First-principles data

* monoclinic HfO2 (space group P21/c), interstitial H next to interstitial O, in its lowest form at each charge: HSE06 (remark: not checked against measurements) charge-state transition level (+/-) referenced to the VBM 2.06 eV, ∂(ε(+1/-1) − E_VBM)/∂P 3 meV/GPa, linear pressure coefficient of E_CBM − ε(+1/-1) -3 meV/GPa
* N-site Al substitutional in a freestanding hexagonal BN sheet: dielectric-dependent range-separated hybrid r²SCAN (remark: the same atoms are lower as another defect; such values missed their lab check) charge-state transition level (+/0) referenced to the VBM 2.74 eV, ε(+1/0) − E_vac -5.11 eV, charge-state transition level (0/-) referenced to the VBM 5.55 eV, ε(0/-1) − E_vac -2.29 eV
* InGaZnO4 (space group P2/m), Rh on Ga's site, with its cations ordered, net spin 1 μB at charge +1 and 2 μB at charge 0: HISS (remark: this method missed its lab check) charge-state transition level (+/0) referenced to the VBM 1.73 eV, charge-state transition level (+/0) under the CBM 2.31 eV
* 4H-SiC (space group P63mc), Pt on Si's site, on the hexagonal site of Si, net spin 0 μB at charge +2 and 1 μB at charge +1: DD-r²SCAN charge-state transition level (2+/+) referenced to the VBM 0.69 eV, charge-state transition level (2+/+) under the CBM 2.81 eV
* Si, vanadium interstitial, in its lowest form at each charge: DD-r²SCAN (remark: the spin is unsure) charge-state transition level (+/0) referenced to the VBM 0.84 eV, ∂(ε(+1/0) − E_VBM)/∂P -16 meV/GPa, linear pressure coefficient of E_CBM − ε(+1/0) -1 meV/GPa
* alpha-AlF3 (space group R-3c, No. 167), Mo interstitial: r²SCAN with HSE06 band edges (remark: a lower state may be missing; less sure for a partly filled d or f shell; an unsure finite-size correction; the host's gap may be too narrow) charge-state transition level (3+/2+) referenced to the VBM 4.25 eV, charge-state transition level (3+/2+) under the CBM 6.27 eV, charge-state transition level (2+/+) referenced to the VBM 6.37 eV, charge-state transition level (2+/+) under the CBM 4.14 eV
* Ir atom inserted into amorphous Al2O3, mean over cells' lowest sites: HSE06 on r²SCAN geometries (remark: not checked against measurements; a learned potential made the glass) charge-state transition level (3+/2+) referenced to the VBM 1.79 eV, charge-state transition level (2+/+) referenced to the VBM 2.33 eV, charge-state transition level (+/-) referenced to the VBM 3.46 eV
* 2H-MoS2, substitutional In on the Mo site: HSE06 (remark: a lower state may be missing; not checked against measurements) charge-state transition level (0/-) referenced to the VBM 0.42 eV, charge-state transition level (0/-) under the CBM 1.03 eV, charge-state transition level (-/2-) referenced to the VBM 1.02 eV, charge-state transition level (-/2-) under the CBM 0.43 eV
* YAG (Y3Al5O12) (space group Ia-3d, No. 230), Mo interstitial: DD-RSH-CAM (remark: a lower state may be missing; less sure for a partly filled d or f shell; an unsure finite-size correction; the carriers may be the host's own; a charge may not be stable; the host's gap may be too wide; this method missed its lab check) charge-state transition level (6+/5+) referenced to the VBM 1.20 eV, charge-state transition level (6+/5+) under the CBM 6.89 eV
* interstitial H inside the layer in free-standing monolayer 2H-WSe2: r²SCAN+rVV10 + SOC (remark: such values missed their lab check) charge-state transition level (+/0) referenced to the VBM 0.83 eV, charge-state transition level (+/0) under the CBM 0.58 eV, ε(+1/0) − E_vac -4.25 eV, charge-state transition level (0/-) referenced to the VBM 1.65 eV, charge-state transition level (0/-) under the CBM -0.24 eV, ε(0/-1) − E_vac -3.44 eV
* substitutional C on the O site in freestanding SnO monolayer: HSE06 (remark: such values missed their lab check) charge-state transition level (2+/+) referenced to the VBM 0.70 eV, charge-state transition level (2+/+) under the CBM 3.29 eV, ε(+2/+1) − E_vac -5.40 eV, charge-state transition level (+/0) referenced to the VBM 1.40 eV, charge-state transition level (+/0) under the CBM 2.59 eV, ε(+1/0) − E_vac -4.70 eV
* an extra Ca atom in amorphous silicon oxycarbide with 9% C and no H, mean over cells' lowest sites: PBEsol on r²SCAN geometries (remark: not checked against measurements; the glass is a bond-switching model; charge or spin leaves the guest in some cells; a charge between them is left out, as it didn't stay on the guest) charge-state transition level (2+/0) referenced to the VBM 2.57 eV
* ZnTe, Mo interstitial: r²SCAN+rVV10 with HSE06 band edges (remark: a lower state may be missing; spin-orbit coupling matters here, and is left out; less sure for a partly filled d or f shell) charge-state transition level (2+/+) referenced to the VBM 0.71 eV, charge-state transition level (2+/+) under the CBM 1.61 eV, charge-state transition level (+/0) referenced to the VBM 1.31 eV, charge-state transition level (+/0) under the CBM 1.02 eV
* B-Ta2O5, substitutional Ge on the Ta site: r²SCAN with HSE06 band edges (remark: the carriers may be the host's own; a charge may not be stable; the host's gap is unsure; the carriers probably lie mostly on the host's atoms; this method missed its lab check) charge-state transition level (+/0) referenced to the VBM 0.55 eV, charge-state transition level (+/0) under the CBM 4.19 eV
* vanadium on W's site in free-standing monolayer 2H-WS2: dielectric-dependent range-separated hybrid r²SCAN (remark: depends on the cell's size; such values missed their lab check) charge-state transition level (+/0) referenced to the VBM 0.15 eV, charge-state transition level (+/0) under the CBM 2.77 eV, ε(+1/0) − E_vac -6.28 eV
* InP, substitutional Si on the P site, net spin 1 μB at charge 0 and 0 μB at charge -1: DD-r²SCAN charge-state transition level (0/-) referenced to the VBM 0.24 eV, charge-state transition level (0/-) under the CBM 1.24 eV [measured: InP (F-43m): defect level above the valence band 0.03 eV (for Si, acceptor)]
* C (space group Fd-3m), Al on C's site: DD-RSH-CAM (remark: this method missed its lab check) charge-state transition level (+/0) referenced to the VBM 0.35 eV, charge-state transition level (+/0) under the CBM 5.21 eV, charge-state transition level (0/-) referenced to the VBM 1.11 eV, charge-state transition level (0/-) under the CBM 4.44 eV
* GaN, substitutional Fe on the Ga site: r²SCAN with HSE06 band edges (remark: less sure for a partly filled d or f shell; the host's gap may be too narrow; this method missed its lab check) charge-state transition level (+/0) referenced to the VBM 0.54 eV, charge-state transition level (+/0) under the CBM 2.68 eV, charge-state transition level (0/-) referenced to the VBM 3.04 eV, charge-state transition level (0/-) under the CBM 0.17 eV [measured: GaN (P63mc): defect level below the conduction band 0.5 eV (for Fe, acceptor-like trap, approximate)]
* beta-Ga2O3 (space group C2/m), Ti on Ga's site next to interstitial O, in its lowest form at each charge: HSE06 (remark: not checked against measurements) charge-state transition level (+/-) referenced to the VBM 2.44 eV, ∂(ε(+1/-1) − E_VBM)/∂P 14 meV/GPa, linear pressure coefficient of E_CBM − ε(+1/-1) 32 meV/GPa
* baddeleyite (ZrO2), substitutional Ge on the Zr site, net spin 0 μB at charge 0 and 1 μB at charge -1: HSE06 (remark: one charge is never the lowest (negative U)) charge-state transition level (0/-) referenced to the VBM 4.00 eV, charge-state transition level (0/-) under the CBM 1.29 eV
* free-standing 1T-HfS2 monolayer with an C interstitial inside the layer: dielectric-dependent range-separated hybrid r²SCAN (remark: the same atoms are lower as another defect; one charge is never the lowest in HSE06 (negative U); such values missed their lab check) charge-state transition level (2+/+) referenced to the VBM 1.17 eV, charge-state transition level (2+/+) under the CBM 1.89 eV, ε(+2/+1) − E_vac -6.33 eV, charge-state transition level (+/0) referenced to the VBM 1.16 eV, charge-state transition level (+/0) under the CBM 1.89 eV, ε(+1/0) − E_vac -6.33 eV
* alpha-quartz SiO2, substitutional Pb on the Si site: DD-RSH-CAM (remark: spin-orbit coupling matters here, and is left out; the host's gap may be too wide) charge-state transition level (+/0) referenced to the VBM 2.30 eV, charge-state transition level (+/0) under the CBM 8.63 eV, charge-state transition level (0/2-) referenced to the VBM 7.02 eV, charge-state transition level (0/2-) under the CBM 3.91 eV
* cubic BAs (space group F-43m, No. 216), Cu interstitial: DD-RSH-CAM + a hydrogenic model with r²SCAN's band mass (remark: a lower state may be missing; less sure for a partly filled d or f shell; this method missed its lab check) charge-state transition level (+/0) referenced to the VBM 1.75 eV, charge-state transition level (+/0) under the CBM 0.05 eV
* cubic Y2O3 (space group Ia-3, No. 206), complex of the H interstitial and substitutional F on the O site, in its lowest form at each charge: HSE06 (remark: the pair may not be bound; not checked against measurements) charge-state transition level (2+/0) referenced to the VBM 3.16 eV, ∂(ε(+2/0) − E_VBM)/∂P -3 meV/GPa, linear pressure coefficient of E_CBM − ε(+2/0) 32 meV/GPa
* Li adatom on freestanding monolayer 1T-SnS2: r²SCAN+rVV10 + SOC (remark: depends on the cell's size; such values missed their lab check) charge-state transition level (0/-) referenced to the VBM 2.21 eV, charge-state transition level (0/-) under the CBM -0.25 eV, ε(0/-1) − E_vac -4.91 eV
* AlN, substitutional Pd on the Al site: DD-RSH-CAM (remark: less sure for a partly filled d or f shell) charge-state transition level (2+/+) referenced to the VBM 0.54 eV, charge-state transition level (2+/+) under the CBM 5.86 eV, charge-state transition level (+/0) referenced to the VBM 1.46 eV, charge-state transition level (+/0) under the CBM 4.94 eV, charge-state transition level (0/-) referenced to the VBM 2.97 eV, charge-state transition level (0/-) under the CBM 3.43 eV
* N adatom on free-standing monolayer 2H-MoSe2: rev-vdW-DF2 (remark: the same atoms are lower as another defect; such values missed their lab check) charge-state transition level (+/0) referenced to the VBM 0.09 eV, charge-state transition level (+/0) under the CBM 1.40 eV, ε(+1/0) − E_vac -5.44 eV, charge-state transition level (0/-) referenced to the VBM 1.24 eV, charge-state transition level (0/-) under the CBM 0.25 eV, ε(0/-1) − E_vac -4.29 eV
* an adatom of Co on free-standing monolayer phosphorene: rev-vdW-DF2 (remark: the same atoms are lower as another defect; such values missed their lab check) charge-state transition level (+/0) referenced to the VBM -0.17 eV, charge-state transition level (+/0) under the CBM 0.95 eV, ε(+1/0) − E_vac -5.32 eV, charge-state transition level (0/-) referenced to the VBM 0.99 eV, charge-state transition level (0/-) under the CBM -0.21 eV, ε(0/-1) − E_vac -4.16 eV
* ScAl7N8 (space group Cm), interstitial B, an ordered alloy: r²SCAN with HSE06 band edges (remark: a lower state may be missing; a charge may not be stable; an unsure finite-size correction; the host's gap may be too narrow) charge-state transition level (2-/3-) referenced to the VBM 5.12 eV, charge-state transition level (2-/3-) under the CBM 0.23 eV
* wurtzite ZnO (space group P63mc), K on Zn's site: DD-RSH-CAM (remark: a lower state may be missing; the host's gap may be too wide; this method missed its lab check) charge-state transition level (+/0) referenced to the VBM 0.34 eV, charge-state transition level (+/0) under the CBM 3.60 eV, charge-state transition level (0/-) referenced to the VBM 1.55 eV, charge-state transition level (0/-) under the CBM 2.39 eV
* α-Al2O3 (space group R-3c, No. 167), substitutional Sb on the Al site, net spin 0 μB at charge +2 and 1 μB at charge +1: DD-r²SCAN (remark: one charge is never the lowest (negative U)) charge-state transition level (2+/+) referenced to the VBM 5.58 eV, charge-state transition level (2+/+) under the CBM 4.57 eV
* In3AlAs4 (space group P-43m, No. 215), P interstitial, an ordered alloy: G0W0 from r²SCAN + r²SCAN+rVV10 relaxation energies (remark: a lower state may be missing; spin-orbit coupling matters here, and is left out; not converged with the cell's size; not checked against measurements) charge-state transition level (+/0) referenced to the VBM 0.87 eV